formula & case & method & WF [eV] & experiment \\
\hline
(001)-oriented B31 NiSi surface & 5.6 Å film & DFT-PBEsol & 4.4 & NiSi (Pnma): work function = 4.7 eV \\